Computed values

compound; space group; system; method; remark; static ε_r; experiment
alpha-vanadium pentoxide; Pmmn, no. 59; (001) biaxial strain, ε = +0.5%; GGA-PBEsol; -; 18.6; unstrained V2O5 (Pmmn): static permittivity = 13.84
3C-silicon carbide; F-43m, no. 216; [110]–[001] shear strain: +1.5%; r²SCAN+D4; -; 9.8; unstrained SiC (3C, F-43m): static permittivity = 9.7 (298 K)
Na2YScTe4; P2/m; -; PBEsol+D3(BJ)-ATM; doubtful; 17.0; -
AlGa2BP4; R3m, no. 160; (11-20) biaxial strain, ε = -0.75%; r²SCAN; doubtful; 10.6; -
Zn4BeSeTe4; Imm2, no. 44; (100) biaxial strain, ε = +1%; r²SCAN; -; 10.2; -
PbB2ZrSO5; P1, no. 1; -; r²SCAN; -; 19.3; -
HfLuSbO6; P312, no. 149; -; r²SCAN+D3(BJ); -; 15.0; -
AlLiTe2O8; C2/m, no. 12; -; r²SCAN+D3(BJ); -; 9.0; -